Calculated properties

With ωB97M-V//ωB97X-D3(BJ), we obtain for the gas-phase dissociative electron attachment e⁻ + GeCl2I2 → GeClI2⁻ + Cl (remark: not checked against measurements) a 0 K thermochemical limit for the reaction of -0.25 eV.
With r2SCAN-D4//ωB97X-D3(BJ), we obtain for the gas-phase dissociative electron attachment e⁻ + Al(CH2tBu)Cl2 → AlCl2⁻ + CH2tBu (remark: not checked against measurements) a 0 K thermochemical limit for the reaction of 1.05 eV.